First-principles data

(0001)-cut slab of B4 (wurtzite, P63mc) AlN with 2 cationic layers and vacuum on both sides, 2×2 cell, with 1 × (N³⁻ added on the positive face and N³⁻ taken off on the negative face) per 33 Å² cell, faces named by its polarization as cut by r2SCAN+rVV10 (remark: not checked against measurements; the film left that phase as it relaxed, and what it became depends on the search; the phase may yet survive in DFT) → excess stress per surface in the direction of the 6.20 Å cell edge (positive values tensile) -0.06 N/m, excess stress per surface transverse to the 6.20 Å cell edge (positive values tensile) -0.13 N/m, absolute off-diagonal in-plane component of the excess stress tensor per face, with one axis along the 6.20 Å cell edge 0.00 N/m